Simulation summary

formula & space group & functional & result \\
\hline
YMnGe & Pnma, orthorhombic & r2SCAN meta-GGA & net moment 0.00 μB per atom \\
barium hexafluoroarsenate & P-4m2, tetragonal & HSE06+D3 & net moment 0.00 μB per atom \\
Ta5W & C2/m, monoclinic & r2SCAN meta-GGA & shear modulus 71 GPa; Young's modulus 193 GPa \\
Ba24Mn7SiO40 & I-4m2, tetragonal & r2SCAN+U & net moment 0.04 μB per atom \\